DFT results

Q: What does RPBE//rev-vdW-DF2 give for SiClI<sub>3</sub>(ads) → SiI<sub>3</sub>(ads) + Cl(ads) on Si-terminated tetragonal MoSi<sub>2</sub>(112) (remark: an adsorbate has partly split; the barrier may be far too high, as the path may not begin at the reactant's lowest pose; DFT didn't follow the whole path; an earlier saddle may be higher)?
A: The activation energy (E<sub>a</sub>) relative to the adsorbed reactant state is 0.76 eV.

Q: What does RPBE on r2SCAN+rVV10 geometries give for a shorted capacitor of polar (Pca21) Hf0.5Zr0.5O2 (001) on W(110) and under Mo(110) (8 cation planes thick, ordered alloy, bcc W and bcc Mo strained to fit the film, abrupt single-domain model, polarization counted from cubic fluorite, at the top electrode) (remark: the same calculation in r2SCAN+rVV10 missed its lab check; sensitive to the k-mesh; includes any change in the interface's bonding)?
A: The electron barrier change ΔΦ<sub>n</sub> upon polarization switching (away from the electrode minus toward it) is 0.23 eV.

Q: What does HSE06-D3//r2SCAN+rVV10 give for pyridine adsorbed on Si(100)-(2×1), with one F on each dimer atom (coverage 0.85 per nm², reacted: its N on 1 Si, 1 of its C on 1 Si, inserted into a surface bond, and in the surface 1 Si-Si bond opened) (remark: not checked against measurements; other products may be lower)?
A: The reactive adsorption energy E<sub>ads</sub> vs. gas-phase adsorbate (more negative = stronger binding) is -0.66 eV.

Task: estimate the HSE06 ΔSCF on r2SCAN+rVV10 geometries result for a C atom (in C4F5; bonded to F and C, and to N of the surface) of reacted hexafluorobutadiene (split into C4F5 (on N) and F (on Si)) on amorphous Si<sub>3</sub>N<sub>4</sub> surface with 4.3 NH<sub>2</sub> and 4.3 NH groups per nm² (coverage 0.86 per nm²) (remark: not checked against measurements; one small patch, and a learned potential made the glass; the surface is metastable, as it has a lower form; other products may be lower).
Answer: C 1s XPS chemical shift referenced to the C atom bonded to C and 2 F in the free C<sub>4</sub>F<sub>6</sub> molecule -3.95 eV

Task: estimate the RPBE//r2SCAN+rVV10 result for the reaction SiH2* → SiH* + H* (decomposition of an adsorbed fragment; the group's H moves to a surface Si atom that is two bonds from its site) bridging the two atoms of one dimer (Si and Si) on otherwise clean Si(001)-2×1 with one C atom replacing the atom at the nearest equivalent top site not bonded to the site (2.36 nm² cell) (remark: r2SCAN+rVV10 missed its lab check on barriers; the path was followed in a higher electronic state).
Answer: barrier height 1.08 eV and reverse reaction barrier 0.89 eV

Task: estimate the transition-state theory on ωB97M-V//r2SCAN+rVV10 result for dicarbonyl(cyclopentadienyl)(ethyl)ruthenium adsorbed on a full inhibitor layer of (dimethylamino)trimethylsilane (bound by SiMe3(NMe2) + H* → SiC3H9* + C2H7N; 2.8 per nm²), less one molecule per cell, on amorphous SiO2 with 4.1 OH per nm² (1.45 nm² cell, gas at 10 Pa) (remark: not checked against measurements; one patch of a glass that a learned potential made; the slab has a lower form; with estimated vibrations).
Answer: base-10 logarithm of the equilibrium fractional coverage of the intact adsorbate at 250 °C, without reactions -7.4

Task: estimate the r2SCAN result for an O atom (bonded to 1 In, 2 Ga and 1 Zn; 2.47 Å from the defect) at an O vacancy holding one H (charge -1; as H on metal; the missing O was bonded to 1 In, 1 Ga and 1 Zn; nearest metals In at 1.5 Å, Ga at 1.6 Å, Ga at 2.6 Å, Ga at 3.5 Å and Ga at 3.6 Å) in InGaZnO<sub>4</sub> (amorphous) (remark: not checked against measurements; a learned potential made the glass; the structure isn't a minimum in HSE06; metals trap two of the electrons, and in HSE06 such forms are almost never as stable as charge +1; without the cell's charged background, about 0.2 eV higher per unit of positive charge; with the core hole its sign may differ).
Answer: initial-state chemical shift of the O 1s binding energy from its mean in the defect-free film -0.17 eV and initial-state oxygen 1s core-electron binding energy minus that of the same atom without the defect 0.04 eV

Q: What does rev-vdW-DF2 give for decomposition of adsorbed Al(CH<sub>3</sub>)F to adsorbed AlF and adsorbed CH<sub>3</sub> on Al/Ni-terminated NiAl(110) (remark: this method puts whole depositions too far uphill)?
A: The ΔE of reaction with adsorbates at infinite separation is 0.75 eV.

Task: estimate the r2SCAN result for the 12 O atoms (those within 4 Å of the defect) at an O vacancy holding one H (charge +1; as H on metal; the missing O was bonded to 3 In; nearest metals In at 2.0 Å, In at 2.1 Å, In at 2.2 Å, In at 3.2 Å and Ga at 3.6 Å) in amorphous In-Ga-Zn oxide (In:Ga:Zn = 3:1:1) (remark: not checked against measurements; a learned potential made the glass; without the cell's charged background, about 0.2 eV higher per unit of positive charge).
Answer: average defect-induced change in the initial-state O 1s binding energy of the same atoms 0.15 eV

Q: What does ωB97X-D3(BJ) give for gaseous BiBr⁺ (doublet, cation of: bismuth monobromide)?
A: The Hirshfeld partial charge on bismuth is 0.91 e, the Hirshfeld partial charge on bromine is 0.09 e, the Hirshfeld spin density on Bi is 0.90 and the Hirshfeld spin density on Br is 0.10.

Q: What does LAK on r2SCAN geometries give for an O atom (bonded to 2 Ga and 1 Zn; 3.11 Å from the defect) at an O vacancy holding one H (charge -1; as H on metal; the missing O was bonded to 1 Ga and 3 Zn; nearest metals Ga at 1.6 Å, Zn at 1.6 Å, Ga at 2.0 Å, Ga at 3.2 Å and Ga at 3.3 Å) in amorphous InGaZnO_x (In/Ga/Zn molar ratio 1/3/2) (remark: such values missed their lab check; a learned potential made the glass; it may ionize in a larger cell; metals trap two of the electrons, and in HSE06 such forms are almost never as stable as charge +1)?
A: The ¹⁷O quadrupole coupling constant (C_Q) is -3.39 MHz.

Task: estimate the scalar-relativistic CCSD(T) result for an isolated pair of neutral Ar and V atoms (lowest electronic state found, head-on collision, by centre-of-mass energy) (remark: not checked against measurements).
Answer: minimum approach distance at an energy of 1000 eV 0.4762 Å and minimum approach distance at an energy of 3000 eV 0.3141 Å